cubic TaRhCo4 [F-43m, no. 216], Hf_{Ta} defect, 1 in 4; PBEsol+DMFT; maximum dynamically screened moment of a d shell in the paramagnetic state 0.628 Bohr magnetons; maximum instantaneous local moment of a d shell 1.556 Bohr magnetons
A15 Mo3Pt [Pm-3n, no. 223]; PBEsol+DMFT; maximum dynamically screened moment of a d shell in the paramagnetic state 0.122 Bohr magnetons; maximum instantaneous local moment of a d shell 1.779 Bohr magnetons